Calculated properties

crystal & space group & functional & result \\
\hline
Ba$_{8}$RhAg$_{2}$ & No. 12 & r²SCAN+rVV10 & mean Bader basin volume (Ba) 51.6 Å³; mean Bader basin volume (Rh) 41.2 Å³; mean Bader basin volume (Ag) 45.2 Å³ \\
B2 barium selenide & - & r²SCAN+rVV10 & mean Bader basin volume (Ba) 26.5 Å³; mean Bader basin volume (Se) 35.2 Å³ \\
Tl$_{2}$TiSi$_{3}$O$_{9}$ & No. 176 & r2SCAN & mean Bader basin volume (Tl) 27.2 Å³; mean Bader basin volume (Ti) 6.8 Å³; mean Bader basin volume (Si) 2.8 Å³; mean Bader basin volume (O) 14.9 Å³ \\
SrAg$_{4}$In$_{4}$ & No. 87 & r2SCAN & mean Bader basin volume (Sr) 19.7 Å³; mean Bader basin volume (Ag) 24.2 Å³; mean Bader basin volume (In) 24.8 Å³ \\